Computed values

Rh2ScF9 [P321, no. 150] was studied in r2SCAN, where its theoretical energy gap equals 1.8 eV.

Within r²SCAN+rVV10, Ti4NiAg [P4/mmm] is found to have an E_form of -0.2 eV per atom.

Ru16Ca7SiO48 [Cm, no. 8] was studied in r2SCAN, where its total magnetic moment per atom equals 0.0 μ_B/atom.

Within r2SCAN, Al5Cu6 [Cmmm, no. 65] is found to have a shear modulus G of 58 GPa and a Young's modulus of 151 GPa.

Within r²SCAN+DMFT at 600 K with a fixed double counting, paramagnetic, Al3Mn [I4/mmm, no. 139] (double counting: fixed, kelvin: 600) is found to have an E_g (DMFT, paramagnetic) of 0.0 eV and a largest instantaneous local magnetic moment along one axis from DMFT of 2.32 μ_B. When Al3Mn (phase not stated) is measured, the band gap is 0 eV (metallic, no gap).

CaGeSe2 [Pm] was studied in r²SCAN+rVV10, where its hydrogenic donor binding energy equals 8.6 meV, its hydrogenic donor radius equals 33.4 Å and its ε_static (point-charge screening) equals 25.3.

Within HSE06, TaCuRb2S4 [Fddd, no. 70] is found to have a theoretical minimum direct band gap of 3.60 eV and a theoretical band gap in the presence of spin-orbit coupling of 3.40 eV.

Pd2Rh [P-3m1, no. 164] was studied in r2SCAN, where its largest local moment equals 1.19 μ_B, its J_s equals 0.55 T, its Fermi-level spin polarization magnitude equals 32 % and its lowest energy among non-FM spin configurations, referenced to FM equals 22 meV per magnetic atom.

SrZrSe3 [Pnma] was studied in HSEsol, where its total magnetic moment per atom equals 0.0 μ_B/atom.

The (110) surface of HfSeI [P42/mmc] was studied in r2SCAN, where its vacuum work function equals 4.8 eV.

Bi2LaLi3 [P-3m1, no. 164] was studied in r2SCAN, where its total magnetic moment per atom equals 0.0 μ_B/atom.

Within r2SCAN, the (01-18) surface of UHfTa2C4 [R3m] is found to have a *CO adsorption energy ΔE from r2SCAN of -2.247 eV.

Within r²SCAN+rVV10, Ga4HgAs4S [Cm, no. 8] is found to have an E_form of -0.4 eV per atom.

Within r2SCAN, PtTa18Ge11 [C2, no. 5] is found to have a calculated density of 14.22 g/cm3, an E_hull (compound itself excluded from the hull) of 70 meV atom⁻¹, a cohesive energy of 6.75 eV per atom and a density of states at the Fermi energy of 0.45 per eV per atom.

Within r²SCAN+rVV10, quasi-harmonic to first order, rock-salt YS [Fm-3m] is found to have an α_V/3 at 300 K (r2SCAN) of 11.0 10⁻⁶/K, a r²SCAN mean coefficient of linear thermal expansion (CLTE) between 300 and 1000 K of 11.8 10⁻⁶/K, a Grüneisen γ (300 K, r²SCAN) of 1.80 and a (∂P/∂T)_V at 300 K (r2SCAN) of 3.30 MPa/K.

Within r²SCANh, Ta8Rh7ScSr16O48 [I4/m, no. 87] is found to have a total magnetic moment per atom of 0.0 μ_B/atom.

Ti2ZrO6 [P1, no. 1] was studied in r2SCAN, where its calculated density equals 4.79 g/cm3, its E_hull (compound itself excluded from the hull) equals 32 meV atom⁻¹ and its cohesive energy equals 7.00 eV per atom. In the lab, Ti2ZrO6 (srilankite, Pbcn) shows a density of 4.77 g/cm³.

Within the study of doping limits (r²SCAN, against HSE06's band edges), Ti7GeO16 [Pc, no. 7] is found to have an upper limit of the Fermi level under n-type doping, measured down from the CBM of 0.03 eV.

Within r²SCAN+rVV10, the (130) surface of TlVO3 [Pbcm] is found to have a γ_surf of 0.4 J/m².

AlTi2Zr [Amm2, no. 38] was studied in r2SCAN, where its B_0 equals 102 GPa.

TaCu2TlS4 [Ama2, no. 40] was studied in DD-r²SCANH with spin-orbit coupling, where its theoretical energy gap equals 2.8 eV.

The (101) surface of La2S3 [Pnma] was studied in r2SCAN (remark: on (101), next to La and S), where its energy of dissociatively adsorbed H2 with adjacent fragments, using the r²SCAN functional equals -0.24 eV.

the Cd2TeSe(100) surface [P-4m2, no. 115] was studied in r2SCAN, where its γ_surf equals 0.3 J/m².

Within the study of adsorption in BEEF-vdW (on RPBE's structures), the (001) facet of pararammelsbergite (NiAs2) is found to have a standard deviation of the hydrogen adsorption energy over the BEEF-vdW ensemble of 0.21 eV, a standard deviation of the sulfur adsorption energy over the BEEF-vdW ensemble of 0.35 eV and a BEEF-vdW ensemble standard deviation of E_ads(H) − E_ads(S) of 0.15 eV.

In4SiS4 [Pa-3] was studied in r2SCAN, where its shear modulus G equals 20 GPa and its Young's modulus equals 50 GPa.

Within r2SCAN, the (110) surface of Fe8Al [I4/mmm] is found to have a meta-GGA (r2SCAN) adsorption energy for *H of -0.76 eV, a *CH3 adsorption energy ΔE from r2SCAN of 0.14 eV and an atomic hydrogen adsorption energy minus CH3 adsorption energy from the r²SCAN meta-GGA of -0.90 eV.

Within HSE06, FeIn8P7F48 [P1, no. 1] is found to have a theoretical minimum direct band gap of 3.09 eV.

Within r2SCAN, CuNdSrS3 [Pnma, no. 62] is found to have an E_form of -1.9 eV per atom.

Within r²SCAN+rVV10, half-Heusler PtScSb [F-43m, no. 216] is found to have a total magnetic moment per atom of 0.0 μ_B/atom.

Within r2SCAN, AlNiCe [P-62m, no. 189] is found to have a shear modulus G of 42 GPa and a Young's modulus of 111 GPa.

NiBaTeO6 [P312, no. 149] was studied in r2SCAN, where its B_0 equals 106 GPa.

Within r2SCAN, AlW3 [Pm-3n, no. 223] is found to have a total magnetic moment per atom of 0.0 μ_B/atom.